When Sr<sub>2</sub>Mg<sub>6</sub>Zn (space group C2/m, monoclinic) is calculated with r2SCAN, the energy of formation is -0.04 eV per atom.
We ran r2SCAN on Mn<sub>5</sub>Ru (space group C2/m, monoclinic) and found that its energy of formation is -0.10 eV per atom.
We ran r2SCAN on AgPt<sub>2</sub>Se<sub>4</sub> (space group Fd-3m, cubic) and found that its energy of formation is -0.33 eV per atom.
We ran r2SCAN on Hf<sub>2</sub>FeCo<sub>2</sub> (space group Immm, orthorhombic) and found that its energy of formation is -0.23 eV per atom.
We ran r2SCAN on Ti<sub>5</sub>MoSn<sub>2</sub> (space group I4/mmm, tetragonal) and found that its energy of formation is -0.29 eV per atom.
When Hf4V3Mn5 (space group Amm2) is calculated with r2SCAN, the energy of formation is -0.17 eV per atom.
When Tl2Dy2NpS6 (space group C2/m) is calculated with r2SCAN+rVV10, the energy of formation is -1.74 eV per atom.
When K<sub>2</sub>TlAlF<sub>6</sub> (space group R-3, rhombohedral) is calculated with r2SCAN, the energy of formation is -3.18 eV per atom.
We ran r2SCAN on 12L-perovskite Ba<sub>4</sub>GdIr<sub>3</sub>O<sub>12</sub> and found that its energy of formation is -2.21 eV per atom.
We ran r2SCAN+rVV10 on Ca5GaBr5 (space group C2/m) and found that its energy of formation is -1.67 eV per atom.
We ran r2SCAN on La5ScIn6 (space group Immm) and found that its energy of formation is -0.61 eV per atom.
When Li4PuO4 (space group C2/m) is calculated with r2SCAN+U, the energy of formation is -2.45 eV per atom.